AgScF$_{4}$ (P4/mmm)
functional: rev-vdW-DF2
conduction-band effective mass: 0.62 m₀

TiSnO$_{3}$ (P2$_{1}$/m)
functional: MVS
remark: doubtful
conduction-band effective mass: 3.43 m₀